[DFT (PBEsol)] alpha-Ge, fluorine–sulfur complex (F_i–S_Ge), at the measured lattice, charge +1, C3v symmetry, local vibrational mode: the only one, mainly a stretch of Ge-F (remark: the cell may be too small): harmonic wavenumber (64-site cell, one k-point) = 409 cm-1
[PBEsol at r2SCAN's lattice] HfZrO4 (space group Pc), Si on Hf's site next to interstitial O, polar orthorhombic phase, Hf and Zr in alternate (001) planes, charge -2, at a 3-fold site of O, C1 symmetry, local vibrational mode: the highest of 3 found about its light atoms, mainly a stretch of Si-O (remark: its lab check passed, but had no case like this): harmonic wavenumber = 833 cm-1
[HSE06 at r2SCAN's lattice] zinc-blende InP (space group F-43m), C on P's site next to P on In's site, charge +1, C3v symmetry, local vibrational mode: the highest of 8 found about its light atoms, mainly a stretch of P-C (remark: further local modes may be missing): harmonic wavenumber (64-site cell, one k-point) = 661 cm-1
[rev-vdW-DF2] hydroxylated α-cristobalite SiO2(101) (single silanols, 4.9 OH/nm²), band of the O-H stretch of OH bonded to Hf (one mode per cell) at the reacting site after the step Hf-O-H* + TiCl4 → Hf-O-TiCl3* + HCl (earlier: HfCl4 binds at O-H and loses Cl as HCl, then H2O replaces the grafted group's Cl with OH, releasing HCl (three times)), supercell cross-section 1.6 nm² (remark: such values missed their lab check in r2SCAN+rVV10; the product may have lower forms): harmonic wavenumber = 3735 cm-1
[r2SCAN+rVV10] bare Rh(111), band of the Si-Cl stretch of Cl bonded to Rh and Si (one mode per cell) at the reacting site before the step SiH2Cl* → SiH2* + Cl* (earlier: SiH2Cl2 dissociates at its bond to Cl), 1.0 nm² cell (remark: such values missed their lab check in r2SCAN+rVV10): harmonic wavenumber = 368 cm-1, harmonic wavenumber with D in place of H = 354 cm-1
[DFT (PBEsol)] Si(110) surface with all other sites capped by H, band of the antisymmetric deformation of SiH3 bonded to Si (2 modes per cell) at the reacting site after the step Si2H6(g) → Si2H5* + H* (at two bonded surface atoms (bare Si and bare Ge)), supercell cross-section 1.3 nm² (remark: the product may have lower forms): harmonic wavenumber (intensity-weighted mean) = 887 cm-1
[r2SCAN meta-GGA] α-Al2O3 (space group R-3c, no. 167), chlorine–carbon complex (Cl_O–C_Al), charge +1, C1 symmetry, local vibrational mode: the highest of 3, mainly a stretch of O-C (remark: its lab check passed, but had no case like this): harmonic wavenumber = 1163 cm-1, harmonic wavenumber (¹³C in place of ¹²C at the defect's C) = 1133 cm-1, harmonic wavenumber (¹⁸O in place of ¹⁶O at an O 1.36 Å from the defect's C) = 1147 cm-1
[r2SCAN+rVV10] adsorbate-free W(110), band of the twist of CH2 bonded to C and Ru (mixed with the rock of CH2 bonded to C and Ru; 2 modes per cell) at the reacting site after the step Ru(dmbd)(CO)3 → Ru(dmbd)(CO)2* + CO* (dmbd = 2,3-dimethylbutadiene), supercell cross-section 1.1 nm² (remark: such values missed their lab check in r2SCAN+rVV10; the product may have lower forms): harmonic wavenumber (intensity-weighted mean) = 774 cm-1, harmonic wavenumber with D in place of H = 573 cm-1
[r2SCAN+rVV10] (111)-oriented diamond with hydrogen termination (one H per topmost C), band of the skeletal bend at N bonded to two C and Hf (mixed with the skeletal bend at Hf bonded to C and three N; symmetric Hf-N stretch of N bonded to two C and Hf; one mode per cell) at the reacting site after the step C-H* + Hf(NMe2)4 → C-Hf(NMe2)3* + HNMe2, supercell cross-section 0.9 nm² (remark: the product may have lower forms): harmonic wavenumber = 325 cm-1, harmonic wavenumber with D in place of H = 284 cm-1
[r2SCAN+rVV10] bare Ru(0001), band of the Ru-C stretch of C bonded to Ni, O and Ru (mixed with the motion of the slab's own bonds; skeletal bend at Ni bonded to three C and three Ru; 2 modes per cell) at the reacting site after the step Ni(CO)4 → Ni(CO)3* + CO*, 1.0 nm² cell (remark: such values missed their lab check in r2SCAN+rVV10; the product may have lower forms): harmonic wavenumber (intensity-weighted mean) = 448 cm-1
[r2SCAN+rVV10] Si0.5Ge0.5(100), with OH on each dimer's Si and H on its Ge, on alternate sides of the row, band of the symmetric Si-C stretch of CH3 bonded to Si (mixed with the symmetric Si-O stretch of O bonded to two Si; the higher in wavenumber of 2 such; one mode per cell) at the reacting site after the step O-H* + SiMe3(NMe2) → O-SiMe3* + HNMe2, 1.2 nm² cell (remark: one random arrangement of the alloy; the product may have lower forms): harmonic wavenumber = 661 cm-1
[DFT (PBEsol)] amorphous InGaZnO4 with 6.9 OH per nm², band of the C-C stretch of CH3 bonded to C (mixed with the rock of CH3 bonded to C; the 2nd highest in wavenumber of 3 such; one mode per cell) at the reacting site before the step O-H* + O-SiH2(NHtBu)* → (O)2SiH2* + tBuNH2 (earlier: SiH2(NHtBu)2 binds at O-H and loses NHtBu as tBuNH2), 1.2 nm² cell (remark: such values missed their lab check in r2SCAN+rVV10; one small patch, and a learned potential made the glass): harmonic wavenumber = 888 cm-1
[r2SCAN+rVV10] amorphous HfO2 surface with 6.7 OH groups per nm², band of the bend of OH bonded to two Hf (the 2nd highest in wavenumber of 6 such; one mode per cell) at the reacting site before the step O-H* + O-HfCl3* → (O)2HfCl2* + HCl (earlier: HfCl4 binds at O-H and loses Cl as HCl), supercell cross-section 1.2 nm² (remark: such values missed their lab check in r2SCAN+rVV10; one small patch, and a learned potential made the glass): harmonic wavenumber = 926 cm-1, harmonic wavenumber with D in place of H = 668 cm-1
[RPBE at r2SCAN's lattice] 4H-SiC (space group P6_3mc, no. 186), sulfur–phosphorus complex (S_C–P_Si), 4H polytype, charge +1, Cs symmetry, local vibrational mode: the highest of 3, mostly of atoms other than the defect's P, in a phonon gap (remark: its lab check passed, but had no case like this): harmonic wavenumber = 684 cm-1
[DFT (PBEsol)] adsorbate-free Mo(110), band of the rock of CH3 bonded to three Mo (mixed with the torsion of CH3 bonded to three Mo; the lower in wavenumber of 2 such; one mode per cell) at the reacting site after the step AlMe3 → AlMe2* + Me*, supercell cross-section 1.1 nm² (remark: such values missed their lab check in r2SCAN+rVV10; the product may have lower forms): harmonic wavenumber = 469 cm-1
[DFT (PBEsol)] mixed adlayer of H2S, SH and H on sphalerite-structure ZnS(110), formed by adsorbing one molecule per top-layer Zn and dissociating a third of the molecules, band of the rock of CH3 bonded to Si (mixed with the antisymmetric Si-C stretch of CH3 bonded to Si; the 2nd highest in wavenumber of 3 such; 2 modes per cell) at the reacting site after the step S-H* + SiMe3(NMe2) → S-SiMe3* + HNMe2, supercell cross-section 1.2 nm² (remark: the product may have lower forms): harmonic wavenumber (intensity-weighted mean) = 751 cm-1
[DFT (PBEsol)] adsorbate-free Ir(111), band of the scissor of CH2 bonded to C and Ir (mixed with the C-C stretch of CH2 bonded to C and Ir; one mode per cell) at the reacting site after the step Pt(MeCp)Me3 → C9H15Pt* + H* (Pt(MeCp)Me3 dissociates at a C-H bond of the ring's methyl), supercell cross-section 1.0 nm² (remark: such values missed their lab check in r2SCAN+rVV10; the product may have lower forms): harmonic wavenumber = 1417 cm-1
[DFT (PBEsol)] OH/NH-terminated β-Si3N4(0001) (6.0 OH nm⁻², 6.0 NH nm⁻²), band of the torsion of CH3 bonded to N (mixed with the skeletal bend at Hf bonded to three N and O; 3 modes per cell) at the reacting site after the step O-H* + Hf(NMe2)4 → O-Hf(NMe2)3* + HNMe2, supercell cross-section 1.5 nm² (remark: such values missed their lab check in r2SCAN+rVV10; the product may have lower forms; less sure, as it couples to atoms that were held): harmonic wavenumber (intensity-weighted mean) = 303 cm-1
[HSE06 at r2SCAN's lattice] alpha-GaN, lithium interstitial (Li_i), charge +1, C3v symmetry, local vibrational mode: the 2nd highest of 2, in a phonon gap (remark: its lab check passed, but had no case like this): harmonic wavenumber = 489 cm-1
[RPBE at r2SCAN's lattice] HfSiO4 (space group I4_1/amd, no. 141), nitrogen–aluminum complex (N_O–Al_Si), charge +3, C1 symmetry, local vibrational mode: the only one, mainly a stretch of O-N (remark: its lab check passed, but had no case like this): harmonic wavenumber = 1742 cm-1
[r2SCAN meta-GGA] zinc-blende CdTe, hydrogen–sodium complex (H_i–Na_Cd), charge 0, C3v symmetry, local vibrational mode: the 3rd highest of 4, 2-fold degenerate: harmonic wavenumber = 194 cm-1, harmonic wavenumber (64-site cell, one k-point) = 195 cm-1
[r2SCAN+rVV10] hydroxylated monoclinic ZrO2(001), with 7.5 bridging OH per nm², band of the Hf-Cl stretch of Cl bonded to Hf (2 modes per cell) at the reacting site after the step O-H* + HfCl4 → O-HfCl3* + HCl, 1.1 nm² cell (remark: such values missed their lab check in r2SCAN+rVV10; the product may have lower forms; less sure, as it couples to atoms that were held): harmonic wavenumber (intensity-weighted mean) = 323 cm-1, harmonic wavenumber with D in place of H = 325 cm-1
[DFT (PBEsol)] molybdenite (MoS2) (space group P6_3/mmc, no. 194), oxygen–fluorine complex (O_S–F_S), 2H polytype, at the measured lattice, charge +1, C3v symmetry, local vibrational mode: the highest of 3, shared by the defect's F and O: harmonic wavenumber = 559 cm-1